{"compound": "N-doped Σ5 (210)[001] symmetric tilt grain boundary of bcc W", "system": "solute coverage of one atom per 0.90 nm²", "method": "DFT-PBEsol", "remark": "the same calculation in r2SCAN missed its lab check", "ΔE_seg for the lowest-energy segregation site, bulk W interstitial reference (negative = attractive) [eV]": -2.84}